Calculations on magnesium palladium telluride (MgPd8Te2) (P-1, triclinic) with DFT-r2SCAN yield a distance between the nearest palladium and tellurium atoms of 2.59 angstrom and a distance between the nearest magnesium and palladium atoms of 2.64 angstrom.
Calculations on ZrPd8Sn2 intermetallic (C2/m, monoclinic) with DFT-r2SCAN yield a distance between the nearest palladium and tin atoms of 2.64 angstrom, a distance between the nearest zirconium and palladium atoms of 2.76 angstrom and a smallest palladium–palladium separation d_min of 2.77 angstrom.
Calculations on VMnIr2 intermetallic (P4/mmm, tetragonal) with DFT-r2SCAN yield a distance between the nearest manganese and iridium atoms of 2.65 angstrom and a distance between the nearest vanadium and iridium atoms of 2.65 angstrom.
Calculations on rubidium strontium chromium chloride (RbSrCrCl6) (P-31c, trigonal) with r2SCAN+U+rVV10 yield a distance between the nearest chromium and chlorine atoms of 2.37 angstrom, a distance between the nearest strontium and chlorine atoms of 2.88 angstrom and a distance between the nearest rubidium and chlorine atoms of 3.21 angstrom.
With r2SCAN+U, we obtain for chromium molybdenum oxide (Cr14MoO24) (P-1, triclinic) a distance between the nearest molybdenum and oxygen atoms of 1.88 angstrom and a distance between the nearest chromium and oxygen atoms of 1.89 angstrom.
With DFT-r2SCAN, we obtain for TaSeO5 (P1, triclinic) a distance between the nearest selenium and oxygen atoms of 1.60 angstrom and a distance between the nearest tantalum and oxygen atoms of 1.73 angstrom.
With DFT-r2SCAN, we obtain for Ru2Sn3 (Pcca) a distance between the nearest ruthenium and tin atoms of 2.58 angstrom.
Calculations on rubidium yttrium nickel chloride (RbYNiCl6) (P312, trigonal) with r2SCAN+U+rVV10 yield a distance between the nearest nickel and chlorine atoms of 2.43 angstrom, a distance between the nearest yttrium and chlorine atoms of 2.63 angstrom and a distance between the nearest rubidium and chlorine atoms of 3.23 angstrom.
Calculations on mercury manganese telluride (HgMnTe2) (R3m, rhombohedral) with r2SCAN+rVV10 yield a distance between the nearest manganese and tellurium atoms of 2.72 angstrom and a distance between the nearest mercury and tellurium atoms of 3.38 angstrom.
Calculations on lanthanum sulfide (LaS) (P63/mmc, hexagonal) with r2SCAN+rVV10 yield a distance between the nearest lanthanum and sulfur atoms of 2.95 angstrom.
Calculations on SnNS (P21/c, monoclinic) with r2SCAN+rVV10 yield a smallest nitrogen–nitrogen separation d_min of 1.10 angstrom and a distance between the nearest tin and sulfur atoms of 2.55 angstrom.
With DFT-r2SCAN, we obtain for lanthanum copper silicide (LaCuSi2) (Cmcm, orthorhombic) a distance between the nearest copper and silicon atoms of 2.39 angstrom and a distance between the nearest lanthanum and silicon atoms of 3.18 angstrom.
With DFT-r2SCAN, we obtain for Mg2Ag3In intermetallic (C2/c, monoclinic) a distance between the nearest magnesium and silver atoms of 2.83 angstrom and a distance between the nearest silver and indium atoms of 2.86 angstrom.
Calculations on KBSe4 (C2/c, monoclinic) with r2SCAN+rVV10 yield a distance between the nearest boron and selenium atoms of 2.03 angstrom and a distance between the nearest potassium and selenium atoms of 3.30 angstrom.
Calculations on strontium calcium manganese oxide (SrCa3Mn4O12) (Pm, monoclinic) with r2SCAN+U yield a distance between the nearest manganese and oxygen atoms of 1.88 angstrom, a distance between the nearest calcium and oxygen atoms of 2.33 angstrom and a distance between the nearest strontium and oxygen atoms of 2.44 angstrom.
With r2SCAN+rVV10, we obtain for C10H8I3N2Sb (P-1, triclinic) a distance between the nearest hydrogen and carbon atoms of 1.08 angstrom, a distance between the nearest nitrogen and carbon atoms of 1.34 angstrom, a smallest carbon–carbon separation d_min of 1.38 angstrom, a distance between the nearest nitrogen and antimony atoms of 2.44 angstrom, a distance between the nearest antimony and iodine atoms of 2.81 angstrom and a distance between the nearest hydrogen and iodine atoms of 2.93 angstrom.